First-principles data

| Crystal | Symmetry | Functional | Result |
|---|---|---|---|
| orthorhombic BaSeS | No. 66 | r2SCAN + spin-orbit coupling | valence spin splitting 0.00 meV; valence spin splitting coefficient α 0.00 eV Å; conduction spin splitting 0.00 meV; conduction spin splitting coefficient α 0.00 eV Å |
| tetragonal Mg2SrBaF8 | No. 82 | r²SCAN | gap slope with pressure 67.2 meV/GPa; theoretical gap slope with log volume -4.08 eV; theoretical least direct gap slope with log volume -4.54 eV; hydrostatic bulk modulus 60.6 GPa |